Simulation summary

Li4Ba3Sn8 [C2/m], r2SCAN structure, axes b < c < a by LAK + Boltzmann transport with a constant mean free path (remark: the same calculation in r2SCAN missed its lab check; a component's sign depends on the scattering that is assumed; so anisotropic that a polycrystal's value can lie far from the mean) => orientationally averaged weak-field ordinary Hall coefficient at 295 K -39.2 ×10⁻¹⁰ m³/C
reaction of the OH⁻ anion with B(OH)2–OB(OH)2 (model compound for B2O3) that cleaves the B–O linkage in water, 3 added explicit waters, c(etchant) = 1 mol/L, along the associative path by LC-ωPBE-D3(BJ)/SMD//B3LYP-D4 (remark: this method missed its lab check; the change with temperature is unreliable) => log10 of the Eyring rate constant per bond (s⁻¹) at 80 °C and 1 M etchant 5.8